Within PBEsol on r2SCAN geometries, 1/3[1-100](0001) slip in hexagonal osmium (P63/mmc) (under 3% compressive strain along the plane's normal, counting the work against that constant stress) (remark: not checked against measurements) is found to have a unstable stacking fault energy (relaxed only along the normal) of 1686 mJ/m² and a fault energy after the whole slip (relaxed only along the normal) of 1002 mJ/m². Within LDA on r2SCAN geometries, shear displacement by [1-10] across the (112) plane in tetragonal tantalum monophosphide (I41md) (between atomic planes 1.81 Å apart) (remark: not checked against measurements) is found to have a unstable stacking fault energy (relaxed only along the normal) of 3159 mJ/m². Within PBEsol on r2SCAN geometries, slip by 1/2[1-11] on (110) in RuAl (Pm-3m) (under 2% tensile biaxial strain in the plane) (remark: not checked against measurements) is found to have a unstable stacking fault energy (also relaxed sideways) of 982 mJ/m². 1/6[11-2](111) slip in cubic aluminium arsenide (F-43m) (in the glide set, under 2% compressive biaxial strain in the plane) was studied in HSE06 on r2SCAN geometries (remark: not checked against measurements), where its unstable stacking fault energy (relaxed only along the normal) equals 1460 mJ/m² and its fault energy after the whole slip (relaxed only along the normal) equals 14.2 mJ/m². Within r2SCAN, 1/6[11-2](111) slip in cubic zinc monoselenide (F-43m) (in the glide set, with 10×10²⁰ free holes per cm³) (remark: not checked against measurements) is found to have a unstable stacking fault energy (relaxed only along the normal) of 625 mJ/m², a fraction of the slip at the energy's maximum (relaxed only along the normal) of 0.5, a greatest restoring stress (relaxed only along the normal) of 9.33 GPa and a fault energy after the whole slip (relaxed only along the normal) of 20.0 mJ/m². Within LDA on r2SCAN geometries, 1/3[-1100](0001) slip in hexagonal carborundum (P63mc) (4H polytype, in the glide set, with 10×10²⁰ free holes per cm³) (remark: not checked against measurements) is found to have a unstable stacking fault energy (relaxed only along the normal) of 2605 mJ/m² and a fault energy after the whole slip (relaxed only along the normal) of 15.9 mJ/m². Within r2SCAN, 1/3[2-1-10](0001) slip in hexagonal hafnium metal (P63/mmc) (remark: not checked against measurements; the true top may lie between two points) is found to have a unstable stacking fault energy (also relaxed sideways) of 505 mJ/m² and a fraction of the slip at the energy's maximum (also relaxed sideways) of 0.33. Shear displacement by [010] across the (001) plane in orthorhombic palladium monosilicide (Pnma) (between atomic planes 0.88 Å apart, axes b < a < c) was studied in LDA on r2SCAN geometries (remark: not checked against measurements), where its unstable stacking fault energy (relaxed only along the normal) equals 1496 mJ/m². 1/2[1-10](111) slip in cubic gallium monophosphide (F-43m) (in the shuffle set, with 10×10²⁰ free holes per cm³) was studied in PBEsol on r2SCAN geometries (remark: not checked against measurements), where its unstable stacking fault energy (also relaxed sideways) equals 1229 mJ/m². Within PBEsol on r2SCAN geometries, 1/6[11-2](111) slip in cubic cadmium(II) sulfide (F-43m) (in the glide set) (remark: not checked against measurements) is found to have a unstable stacking fault energy (relaxed only along the normal) of 631 mJ/m² and a fault energy after the whole slip (relaxed only along the normal) of -4.2 mJ/m². 1/2[110](001) slip in cubic gallium mononitride (F-43m) (between atomic planes 1.12 Å apart) was studied in r2SCAN (remark: not checked against measurements), where its unstable stacking fault energy (relaxed only along the normal) equals 5055 mJ/m², its fraction of the slip at the energy's maximum (relaxed only along the normal) equals 0.5 and its greatest restoring stress (relaxed only along the normal) equals 51.62 GPa. 1/2[1-10](111) slip in cubic gallium monoarsenide (F-43m) (in the shuffle set, under 2% tensile biaxial strain in the plane) was studied in LDA on r2SCAN geometries (remark: not checked against measurements), where its unstable stacking fault energy (also relaxed sideways) equals 1132 mJ/m². Shear displacement by [0001] across the (11-20) plane in hexagonal AuSn (P63/mmc) (between atomic planes 2.18 Å apart) was studied in r2SCAN (remark: not checked against measurements), where its unstable stacking fault energy (also relaxed sideways) equals 494 mJ/m² and its fraction of the slip at the energy's maximum (also relaxed sideways) equals 0.44. Shear displacement by [100] across the (011) plane in tetragonal tungsten silicide (I4/mmm) (between atomic planes 0.99 Å apart, under 2% compressive biaxial strain in the plane) was studied in LDA on r2SCAN geometries (remark: not checked against measurements), where its unstable stacking fault energy (relaxed only along the normal) equals 2288 mJ/m². Within LDA on r2SCAN geometries, 1/2[1-10](111) slip in cubic indium monoantimonide (F-43m) (in the shuffle set) (remark: not checked against measurements) is found to have a unstable stacking fault energy (relaxed only along the normal) of 647 mJ/m². Within r2SCAN, 1/6[11-2](111) slip in cubic zinc(II) sulfide (F-43m) (in the glide set) (remark: not checked against measurements) is found to have a unstable stacking fault energy (relaxed only along the normal) of 775 mJ/m², a fraction of the slip at the energy's maximum (relaxed only along the normal) of 0.5, a greatest restoring stress (relaxed only along the normal) of 11.75 GPa and a fault energy after the whole slip (relaxed only along the normal) of 12.3 mJ/m².